Simulation summary

Task: estimate the r²SCAN+rVV10 result for hexagonal zinc indium sulfide (P-3m1).
Answer: incompressibility 39 GPa

Task: estimate the r2SCAN meta-GGA result for ordered ZnSn0.5Ge0.5N2 (Pc).
Answer: density 6.34 g/cm^3, energy above the lowest-energy combination of other phases 5 meV atom⁻¹ and cohesive energy per atom 3.86 eV atom⁻¹

Q: What does an independent-particle absorption spectrum (r²SCAN+rVV10, shifted to HSE06's gap) give for Li2BeSiS4 (Pc)?
A: The computed absorption onset relative to the band gap is 0.39 eV, the 589 nm birefringence is 0.016 and the n at 589 nm is 2.17.

Task: estimate the r2SCAN meta-GGA result for ordered Ba0.8Sr0.2O (I4/m).
Answer: density 5.82 g/cm^3, energy above the lowest-energy combination of other phases 15 meV atom⁻¹ and cohesive energy per atom 5.20 eV atom⁻¹

Task: estimate the r2SCAN meta-GGA result for the (20-21) surface of Fe3GaSi2 (P6/mmm).
Answer: surface energy per unit area 1.95 J/m^2

Task: estimate the r2SCAN meta-GGA result for YSc2N3 (Immm).
Answer: formation energy -2.04 eV atom⁻¹

Q: What does mBJ give for Al4SiC4 (P63mc)?
A: The computed mBJ band gap indirectness (E_dir − E_g) is 0.65 eV.

Task: estimate the r²SCAN+rVV10 result for AgInSnSe4 (I-4).
Answer: density 5.61 g/cm^3, energy above the lowest-energy combination of other phases 6 meV atom⁻¹ and cohesive energy per atom 3.34 eV atom⁻¹

Task: estimate the r²SCAN+rVV10 result for Tc3Tl2S2 (C2/m).
Answer: plasma frequency along the a axis 2.40 eV, plasma energy along the b direction 3.15 eV, ω_p,c 1.32 eV and largest principal plasma frequency 3.15 eV

Task: estimate the r2SCAN meta-GGA result for Ca3CrN3 (Cmcm).
Answer: incompressibility 94 GPa

Q: What does r²SCAN+rVV10 give for Bi2TeS2 (R3m)?
A: The lowest optical phonon frequency ω_opt(Γ) is 37 1/cm, the highest zone-centre vibrational frequency including the LO shift is 245 1/cm and the mean wavenumber of the polar vibrational modes is 84 1/cm.

Task: estimate the r2SCAN meta-GGA result for Li2AuZn (F-43m).
Answer: formation energy -0.44 eV atom⁻¹

Q: What does G₀W₀@r²SCAN, before the exciton give for Ca2Ti3O8 (C2/m)?
A: The computed G₀W₀ quasiparticle gap (excitonic effects neglected) is 4.94 eV.

Q: What does DD-r²SCANH with spin-orbit coupling give for ditellurium pentoxide (P2_1)?
A: The DD-r2SCANH minimum direct gap minus fundamental gap is 0.25 eV.

Task: estimate the r2SCAN meta-GGA result for CaTi2N3 (Immm).
Answer: r2SCAN pairing gap variation over the Fermi surface, with spin-orbit correction if any 202 %, clean-limit London penetration depth (r2SCAN, with any spin-orbit correction) 80 nm, ξ_clean (r²SCAN, incl. spin-orbit coupling correction, if any) 793 nm, λ_ep⟨(ħω)²⟩ in r²SCAN, including any correction for spin–orbit coupling 847 meV², ω_log (r2SCAN, with any SOC correction) 37.9 meV and depairing current density J_d of the defect-free crystal 1.99 MA/cm²

Q: What does r²SCAN+U give for CeVO4F (Pnma)?
A: The net magnetic moment μ is 0.00 Bohr magnetons per atom.